DFT results

We ran Tersoff (force field) on Ge2Si (space group P3m1, no. 156) (-0.75% axial strain in the [11-20] direction) and found that its average volume per atom is 21.6 Å³ per atom. We ran SCAN on FeCoPtNi (space group Pmmm) and found that its near-Fermi-level density of states (DOS, window half-width ≈ 0.2 eV) is 0.441 states/eV per atom, its mean Fermi velocity ⟨vF⟩ is 4.931 10⁵ m/s, its spin polarization near the Fermi level is -29.32 % and its maximum spin magnetic moment on a single atom is 3.218 μB. When w-aluminum nitride ((11-20) plane strained biaxially by -4.5%, remaining dimensions unchanged) is calculated with GGA-PBE, the average nearest-neighbour interatomic distance is 1.842 Å, the distance from aluminum to the closest atom in its first coordination shell is 1.842 Å and the d_max from Al to its first coordination shell is 1.857 Å. When Zr2TaNbSi4 (space group P2/m, no. 10) ((100) in-plane biaxial strain of +1%) is calculated with GGA-PBEsol, the average volume per atom is 17.8 Å³ per atom.